DFT results

1. SrScAu$_2$Ga$_2$ [P$\bar{3}$m1]: HISS mean atomic volume 21.7 Å^3/atom
2. ordered Mg$_{0.5}$Zn$_{0.5}$O [I4$_1$/amd], pressurized to 7.5 GPa: rigid-ion Morse (force field) mean atomic volume 8.9 Å^3/atom
3. CsGeSb [P3m1]: DFT-PBEsol mean atomic volume 34.9 Å^3/atom
4. BaPb$_3$F$_8$ [Pm$\bar{3}$m]: PBE0-1/3+SOC mean atomic volume 17.9 Å^3/atom
5. Sn$_2$WMoSe$_8$ [P3m1]: rVV10 mean atomic volume 23.8 Å^3/atom
6. Ag$_3$As$_{11}$ [Cm]: PET-OMat-S (machine-learned potential) mean atomic volume 25.8 Å^3/atom
7. PdNi$_3$Si$_4$ [Amm2], biaxial ε$_∥$ = -2%, (100) plane: DFT-r2SCAN mean atomic volume 11.9 Å^3/atom
8. LaY2In [P4/mmm]: MACE-MPA-0 (machine-learned potential) mean atomic volume 30.8 Å^3/atom